alpha-gallium nitride, W interstitial (W_i), charge +1, spin 1/2, about Cs symmetry, nucleus: Ga with 4 N at 1.88 to 1.96 Å, 3.51 Å from the atom with the most spin / PBEsol on HSE06 geometries / quadrupole coupling eQVzz/h of ⁶⁹Ga: 15.4 MHz / net spin on the atom (in its Voronoi cell): 0.006 electrons
β-gallium oxide, Ga-site Ag (Ag_Ga), charge +1, spin 1/2, on the Ga site with 6 O at a mean 2.00 Å, about C1 symmetry, nucleus: Ga with 4 O at 1.83 to 1.85 Å, 1.85 Å from the atom with the most spin / DFT-HSE06 / quadrupole coupling eQVzz/h of ⁶⁹Ga: 12.9 MHz / field-gradient asymmetry η: 0.47 / net spin on the atom (in its Voronoi cell): 0.001 electrons / net s spin on the atom (in its PAW sphere): -0.002 electrons / net p spin on the atom (in its PAW sphere): -0.002 electrons / net d spin on the atom (in its PAW sphere): 0.004 electrons